First-principles data

β-phase Ga$_{2}$O$_{3}$ (C2/m) doped on Ga sites to Ta/(Ta + Ga) = 1.67 at.% (6.3×10²⁰ Ta atoms/cm³), neutral dopants periodically arranged on sites with 6-fold oxygen coordination, undoped lattice constants from r2SCAN, SOC omitted
functional: r2SCAN
remark: the same calculation in HSE06 missed its lab check
calculated Δ(E$_{C}$ − E$_{V}$) of the pristine host with the same density n of jellium-compensated electrons: -0.008 eV
absorption-edge upshift ΔE (undoped host + jellium, same electron concentration n): 0.840 eV
electron effective mass from the plasma frequency (undoped host in jellium, same n): 0.389 m_e
unscreened ħω_p (undoped host, same electron count, jellium background): 1.50 eV

3C polytype of SiC (F-43m) in which nitrogen substitutes for 1.56% of the carbon atoms (7.6×10²⁰ dopants per cm³), non-SOC calculation, ordered array of neutral impurities, host at its undoped r2SCAN lattice constants
functional: TASK on r2SCAN geometries
remark: the same calculation in HSE06 missed its lab check
calculated Δ(E$_{C}$ − E$_{V}$) of the pristine host with the same density n of jellium-compensated electrons: -0.023 eV
electron effective mass from the plasma frequency (undoped host in jellium, same n): 0.321 m_e
unscreened ħω_p (undoped host, same electron count, jellium background): 1.80 eV

InP (F-43m) with Be on 6.25% of the In sites (1.2×10²¹ cm⁻³), periodic array of neutral dopants, at the undoped r2SCAN+rVV10 lattice, no spin-orbit coupling
functional: r2SCAN
remark: the same calculation in HSE06 missed its lab check
calculated change in E$_{g}$ on adding as many holes to the undoped host in jellium: 0.024 eV
blue shift of the absorption edge of the undoped host at the same hole concentration in jellium: 0.541 eV
optical effective mass of the undoped host with the same number of holes in a jellium background: 0.547 m_e
unscreened intraband plasma energy ħω_p of the undoped host cell charged with an equal number of holes in jellium: 1.76 eV

InGaZnO4 (R3m) with Ge on 25% of the Ga sites (3.1×10²¹ cm⁻³), crystal with Ga and Zn in separate layers, periodic array of neutral dopants, at the undoped r2SCAN lattice, no spin-orbit coupling
functional: TASK on r2SCAN geometries
remark: the same calculation in HSE06 missed its lab check
calculated Δ(E$_{C}$ − E$_{V}$) of the pristine host with the same density n of jellium-compensated electrons: -0.074 eV
absorption-edge upshift ΔE (undoped host + jellium, same electron concentration n): 1.866 eV
electron effective mass from the plasma frequency (undoped host in jellium, same n): 0.649 m_e
unscreened ħω_p (undoped host, same electron count, jellium background): 2.55 eV

Si-doped InP (F-43m, 6.25% of P sites substituted, 1.2×10²¹ cm⁻³), periodically repeated neutral impurity, at the pure host's r2SCAN+rVV10 lattice constants, SOC not included
functional: HSE06 on r2SCAN geometries
remark: this method missed its lab check
calculated change in E$_{g}$ on adding as many holes to the undoped host in jellium: -0.009 eV
blue shift of the absorption edge of the undoped host at the same hole concentration in jellium: 0.531 eV
optical effective mass of the undoped host with the same number of holes in a jellium background: 0.523 m_e
unscreened intraband plasma energy ħω_p of the undoped host cell charged with an equal number of holes in jellium: 1.80 eV

zinc-blende SiC (3C, F-43m) with 3.12% As substitution on the C sublattice (1.5×10²¹ dopants/cm³), non-SOC calculation, ordered array of neutral impurities, host at its undoped r2SCAN lattice constants
functional: LAK on r2SCAN geometries
remark: the same calculation in HSE06 missed its lab check
calculated Δ(E$_{C}$ − E$_{V}$) of the pristine host with the same density n of jellium-compensated electrons: -0.051 eV
electron effective mass from the plasma frequency (undoped host in jellium, same n): 0.377 m_e
unscreened ħω_p (undoped host, same electron count, jellium background): 2.35 eV

heavily doped InGaZnO$_{4}$ (R3m) in which 1.4×10²¹ hafnium atoms per cm³ replace 11.1% of the indium atoms, periodically doped crystal, Ga and Zn segregated by layer, neutral dopants in a C$_{s}$ configuration, cell held at the pristine r2SCAN size and shape, no spin-orbit interaction
functional: LAK on r2SCAN geometries
remark: the same calculation in HSE06 missed its lab check; another form is close in energy, and other methods may prefer it
calculated Δ(E$_{C}$ − E$_{V}$) of the pristine host with the same density n of jellium-compensated electrons: 0.017 eV
absorption-edge upshift ΔE (undoped host + jellium, same electron concentration n): 1.343 eV
electron effective mass from the plasma frequency (undoped host in jellium, same n): 0.465 m_e
unscreened ħω_p (undoped host, same electron count, jellium background): 2.01 eV

1.85 at.% Al-substituted Ge (Fd-3m, impurity density 8.1×10²⁰ cm⁻³), neutral dopants arranged periodically, fixed undoped r2SCAN cell, without spin-orbit interaction, E$_{c}$ evaluated at L
functional: r2SCAN
remark: the same calculation in HSE06 missed its lab check; the band edge that is followed isn't the host's outermost in this method
calculated change in E$_{g}$ on adding as many holes to the undoped host in jellium: 0.009 eV

2H-MoS$_{2}$:P (P63/mmc, 6.25% S-site substitution, [P] = 2.3×10²¹ cm⁻³), bulk layered material, ordered neutral dopants, lattice constants fixed at pristine r2SCAN+rVV10 values, SOC neglected
functional: LAK on r2SCAN+rVV10 geometries
remark: the same calculation in HSE06 missed its lab check
calculated change in E$_{g}$ on adding as many holes to the undoped host in jellium: 0.011 eV
optical effective mass of the undoped host with the same number of holes in a jellium background: 0.978 m_e
unscreened intraband plasma energy ħω_p of the undoped host cell charged with an equal number of holes in jellium: 1.80 eV

heavily doped InP (F-43m) with 3.12% substitution of In by Mg ([Mg] = 6.1×10²⁰ cm⁻³), periodically repeated neutral impurity, at the pure host's r2SCAN+rVV10 lattice constants, SOC not included
functional: LAK on r2SCAN geometries
remark: the same calculation in HSE06 missed its lab check
calculated change in E$_{g}$ on adding as many holes to the undoped host in jellium: 0.009 eV
blue shift of the absorption edge of the undoped host at the same hole concentration in jellium: 0.324 eV
optical effective mass of the undoped host with the same number of holes in a jellium background: 0.554 m_e
unscreened intraband plasma energy ħω_p of the undoped host cell charged with an equal number of holes in jellium: 1.24 eV

β-phase Ga$_{2}$O$_{3}$ (C2/m) doped on O sites to F/(F + O) = 1.11 at.% (6.3×10²⁰ F atoms/cm³), charge-neutral periodic doping, site bonded to 3 gallium atoms (1 tetrahedral), cell fixed to the undoped r2SCAN lattice, dopant site symmetry m, no spin-orbit interaction
functional: r2SCAN
remark: the same calculation in HSE06 missed its lab check; another form is close in energy, and other methods may prefer it
calculated Δ(E$_{C}$ − E$_{V}$) of the pristine host with the same density n of jellium-compensated electrons: -0.008 eV
absorption-edge upshift ΔE (undoped host + jellium, same electron concentration n): 0.840 eV
electron effective mass from the plasma frequency (undoped host in jellium, same n): 0.389 m_e
unscreened ħω_p (undoped host, same electron count, jellium background): 1.50 eV

InGaZnO$_{4}$:Hf (R3m) at a doping concentration of 7.7×10²⁰ cm⁻³ (6.25% of Zn replaced), ordered uncharged dopants in a crystal with separate gallium and zinc layers, r2SCAN-optimized lattice of the undoped material, spin-orbit effects ignored
functional: LAK on r2SCAN geometries
remark: the same calculation in HSE06 missed its lab check
calculated Δ(E$_{C}$ − E$_{V}$) of the pristine host with the same density n of jellium-compensated electrons: 0.020 eV
absorption-edge upshift ΔE (undoped host + jellium, same electron concentration n): 1.433 eV
electron effective mass from the plasma frequency (undoped host in jellium, same n): 0.496 m_e
unscreened ħω_p (undoped host, same electron count, jellium background): 2.06 eV

heavily doped GaAs (F-43m) with 3.7% substitution of Ga by Mg ([Mg] = 8.1×10²⁰ cm⁻³), non-SOC calculation, ordered array of neutral impurities, host at its undoped r2SCAN lattice constants
functional: LAK on r2SCAN geometries
remark: the same calculation in HSE06 missed its lab check
calculated change in E$_{g}$ on adding as many holes to the undoped host in jellium: 0.000 eV
blue shift of the absorption edge of the undoped host at the same hole concentration in jellium: 0.453 eV
optical effective mass of the undoped host with the same number of holes in a jellium background: 0.433 m_e
unscreened intraband plasma energy ħω_p of the undoped host cell charged with an equal number of holes in jellium: 1.61 eV

GaN:Mg (P63mc, [Mg] = 1.2×10²¹ cm⁻³, 2.78% of Ga sites), non-SOC calculation, ordered array of neutral impurities, host at its undoped r2SCAN lattice constants
functional: TASK on r2SCAN geometries
remark: the same calculation in HSE06 missed its lab check
calculated change in E$_{g}$ on adding as many holes to the undoped host in jellium: 0.035 eV
blue shift of the absorption edge of the undoped host at the same hole concentration in jellium: 0.312 eV
optical effective mass of the undoped host with the same number of holes in a jellium background: 1.40 m_e
unscreened intraband plasma energy ħω_p of the undoped host cell charged with an equal number of holes in jellium: 1.10 eV

heavily doped InGaZnO$_{4}$ (R3m) in which 1.4×10²¹ zirconium atoms per cm³ replace 11.1% of the zinc atoms, ordered uncharged dopants in a crystal with separate gallium and zinc layers, r2SCAN-optimized lattice of the undoped material, spin-orbit effects ignored
functional: LAK on r2SCAN geometries
remark: the same calculation in HSE06 missed its lab check
calculated Δ(E$_{C}$ − E$_{V}$) of the pristine host with the same density n of jellium-compensated electrons: 0.033 eV
absorption-edge upshift ΔE (undoped host + jellium, same electron concentration n): 1.894 eV
electron effective mass from the plasma frequency (undoped host in jellium, same n): 0.623 m_e
unscreened ħω_p (undoped host, same electron count, jellium background): 2.46 eV

SiGe (F-43m) with Ga on 3.12% of the Si sites (7.3×10²⁰ cm⁻³), ordered alloy, periodic array of neutral dopants, at the undoped r2SCAN lattice, no spin-orbit coupling
functional: r2SCAN
remark: the same calculation in HSE06 missed its lab check
calculated change in E$_{g}$ on adding as many holes to the undoped host in jellium: 0.016 eV
optical effective mass of the undoped host with the same number of holes in a jellium background: 0.318 m_e
unscreened intraband plasma energy ħω_p of the undoped host cell charged with an equal number of holes in jellium: 1.78 eV

heavily doped GaAs (F-43m) with 3.7% substitution of Ga by Be ([Be] = 8.1×10²⁰ cm⁻³), non-SOC calculation, ordered array of neutral impurities, host at its undoped r2SCAN lattice constants
functional: HSE06 on r2SCAN geometries
remark: this method missed its lab check
calculated change in E$_{g}$ on adding as many holes to the undoped host in jellium: -0.024 eV
blue shift of the absorption edge of the undoped host at the same hole concentration in jellium: 0.465 eV
optical effective mass of the undoped host with the same number of holes in a jellium background: 0.404 m_e
unscreened intraband plasma energy ħω_p of the undoped host cell charged with an equal number of holes in jellium: 1.67 eV

Si$_{3}$Ge (P-4m2) doped with indium to 7.5×10²⁰ cm⁻³ (6.25% of the germanium sites), ordered alloy, periodic dopants in charge state q = 0, undoped lattice parameters from r2SCAN, w/o SOC
functional: LAK on r2SCAN geometries
remark: the same calculation in HSE06 missed its lab check
calculated change in E$_{g}$ on adding as many holes to the undoped host in jellium: 0.015 eV
optical effective mass of the undoped host with the same number of holes in a jellium background: 0.360 m_e
unscreened intraband plasma energy ħω_p of the undoped host cell charged with an equal number of holes in jellium: 1.70 eV

1.56 at.% B-substituted Si (Fd-3m, impurity density 7.7×10²⁰ cm⁻³), non-SOC calculation, ordered array of neutral impurities, host at its undoped r2SCAN lattice constants
functional: TASK on r2SCAN geometries
remark: the same calculation in HSE06 missed its lab check
calculated change in E$_{g}$ on adding as many holes to the undoped host in jellium: 0.017 eV
optical effective mass of the undoped host with the same number of holes in a jellium background: 0.333 m_e
unscreened intraband plasma energy ħω_p of the undoped host cell charged with an equal number of holes in jellium: 1.79 eV

heavily doped InGaZnO$_{4}$ (R3m) in which 1.4×10²¹ tantalum atoms per cm³ replace 11.1% of the gallium atoms, ordered uncharged dopants in a crystal with separate gallium and zinc layers, r2SCAN-optimized lattice of the undoped material, spin-orbit effects ignored
functional: LAK on r2SCAN geometries
remark: the same calculation in HSE06 missed its lab check
calculated Δ(E$_{C}$ − E$_{V}$) of the pristine host with the same density n of jellium-compensated electrons: 0.033 eV
absorption-edge upshift ΔE (undoped host + jellium, same electron concentration n): 1.894 eV
electron effective mass from the plasma frequency (undoped host in jellium, same n): 0.623 m_e
unscreened ħω_p (undoped host, same electron count, jellium background): 2.46 eV

heavily doped InGaZnO$_{4}$ (R3m) in which 3.1×10²¹ tin atoms per cm³ replace 25% of the gallium atoms, ordered uncharged dopants in a crystal with separate gallium and zinc layers, r2SCAN-optimized lattice of the undoped material, spin-orbit effects ignored
functional: r2SCAN
remark: the same calculation in HSE06 missed its lab check
calculated Δ(E$_{C}$ − E$_{V}$) of the pristine host with the same density n of jellium-compensated electrons: -0.003 eV
absorption-edge upshift ΔE (undoped host + jellium, same electron concentration n): 1.999 eV
electron effective mass from the plasma frequency (undoped host in jellium, same n): 0.656 m_e
unscreened ħω_p (undoped host, same electron count, jellium background): 2.54 eV

Te-doped InAs (F-43m, 6.25% of As sites substituted, 1.1×10²¹ cm⁻³), periodically repeated neutral impurity, at the pure host's r2SCAN+rVV10 lattice constants, SOC not included
functional: LAK on r2SCAN geometries
remark: the same calculation in HSE06 missed its lab check
calculated Δ(E$_{C}$ − E$_{V}$) of the pristine host with the same density n of jellium-compensated electrons: -0.014 eV

heavily doped InGaZnO$_{4}$ (R3m) in which 3.1×10²¹ zirconium atoms per cm³ replace 25% of the indium atoms, ordered uncharged dopants in a crystal with separate gallium and zinc layers, r2SCAN-optimized lattice of the undoped material, spin-orbit effects ignored
functional: TASK on r2SCAN geometries
remark: the same calculation in HSE06 missed its lab check
calculated Δ(E$_{C}$ − E$_{V}$) of the pristine host with the same density n of jellium-compensated electrons: -0.074 eV
absorption-edge upshift ΔE (undoped host + jellium, same electron concentration n): 1.866 eV
electron effective mass from the plasma frequency (undoped host in jellium, same n): 0.649 m_e
unscreened ħω_p (undoped host, same electron count, jellium background): 2.55 eV

Si:As (Fd-3m, 3.12 at.% substitutional, N_As = 1.5×10²¹ cm⁻³), non-SOC calculation, ordered array of neutral impurities, host at its undoped r2SCAN lattice constants
functional: r2SCAN
remark: the same calculation in HSE06 missed its lab check
calculated Δ(E$_{C}$ − E$_{V}$) of the pristine host with the same density n of jellium-compensated electrons: -0.016 eV
electron effective mass from the plasma frequency (undoped host in jellium, same n): 0.368 m_e
unscreened ħω_p (undoped host, same electron count, jellium background): 2.41 eV

hexagonal SiC (4H, P6₃mc) with 3.0×10²¹ P atoms/cm³ occupying 6.25% of the Si positions, neutral dopant in a periodic supercell, quasi-cubic site with 4 C neighbors, undoped r2SCAN lattice parameters, 3m site symmetry, without SOC
functional: LAK on r2SCAN geometries
remark: the same calculation in HSE06 missed its lab check; another form is close in energy, and other methods may prefer it
calculated Δ(E$_{C}$ − E$_{V}$) of the pristine host with the same density n of jellium-compensated electrons: -0.080 eV
electron effective mass from the plasma frequency (undoped host in jellium, same n): 0.517 m_e
unscreened ħω_p (undoped host, same electron count, jellium background): 2.84 eV

3C polytype of SiC (F-43m) in which arsenic substitutes for 0.926% of the carbon atoms (4.5×10²⁰ dopants per cm³), non-SOC calculation, ordered array of neutral impurities, host at its undoped r2SCAN lattice constants
functional: TASK on r2SCAN geometries
remark: the same calculation in HSE06 missed its lab check
calculated Δ(E$_{C}$ − E$_{V}$) of the pristine host with the same density n of jellium-compensated electrons: -0.014 eV
electron effective mass from the plasma frequency (undoped host in jellium, same n): 0.308 m_e
unscreened ħω_p (undoped host, same electron count, jellium background): 1.42 eV

Ge (Fd-3m) with B on 1.56% of the Ge sites (6.8×10²⁰ cm⁻³), periodic array of neutral dopants, at the undoped r2SCAN lattice, no spin-orbit coupling, conduction band edge taken at L
functional: HSE06 on r2SCAN geometries
remark: this method missed its lab check; the band edge that is followed isn't the host's outermost in this method
calculated change in E$_{g}$ on adding as many holes to the undoped host in jellium: -0.015 eV

Tl-doped SiGe (F-43m, 6.25% of Si sites substituted, 1.5×10²¹ cm⁻³), ordered alloy, periodic dopants in charge state q = 0, undoped lattice parameters from r2SCAN, w/o SOC
functional: HSE06 on r2SCAN geometries
remark: this method missed its lab check
calculated change in E$_{g}$ on adding as many holes to the undoped host in jellium: 0.002 eV
optical effective mass of the undoped host with the same number of holes in a jellium background: 0.348 m_e
unscreened intraband plasma energy ħω_p of the undoped host cell charged with an equal number of holes in jellium: 2.41 eV

fluorine-doped In$_{2}$O$_{3}$ (Ia-3) with [F_O] = 1.9×10²¹ cm⁻³ (4.17% of that sublattice), non-SOC calculation, ordered array of neutral impurities, host at its undoped r2SCAN lattice constants
functional: LAK on r2SCAN geometries
remark: the same calculation in HSE06 missed its lab check
calculated Δ(E$_{C}$ − E$_{V}$) of the pristine host with the same density n of jellium-compensated electrons: -0.014 eV
absorption-edge upshift ΔE (undoped host + jellium, same electron concentration n): 1.671 eV
electron effective mass from the plasma frequency (undoped host in jellium, same n): 0.462 m_e
unscreened ħω_p (undoped host, same electron count, jellium background): 2.39 eV

zinc-blende SiC (3C, F-43m) with 3.12% Sb substitution on the C sublattice (1.5×10²¹ dopants/cm³), non-SOC calculation, ordered array of neutral impurities, host at its undoped r2SCAN lattice constants
functional: TASK on r2SCAN geometries
remark: the same calculation in HSE06 missed its lab check
calculated Δ(E$_{C}$ − E$_{V}$) of the pristine host with the same density n of jellium-compensated electrons: -0.045 eV
electron effective mass from the plasma frequency (undoped host in jellium, same n): 0.346 m_e
unscreened ħω_p (undoped host, same electron count, jellium background): 2.45 eV

heavily doped SiGe (F-43m) with 3.7% substitution of Si by Bi ([Bi] = 8.7×10²⁰ cm⁻³), ordered alloy, periodic dopants in charge state q = 0, undoped lattice parameters from r2SCAN, w/o SOC
functional: TASK on r2SCAN geometries
remark: the same calculation in HSE06 missed its lab check
calculated Δ(E$_{C}$ − E$_{V}$) of the pristine host with the same density n of jellium-compensated electrons: -0.029 eV
electron effective mass from the plasma frequency (undoped host in jellium, same n): 0.359 m_e
unscreened ħω_p (undoped host, same electron count, jellium background): 1.82 eV

GaAs (F-43m) with Te on 3.12% of the As sites (6.9×10²⁰ cm⁻³), periodic array of neutral dopants, at the undoped r2SCAN lattice, no spin-orbit coupling
functional: HSE06 on r2SCAN geometries
remark: this method missed its lab check
calculated Δ(E$_{C}$ − E$_{V}$) of the pristine host with the same density n of jellium-compensated electrons: -0.016 eV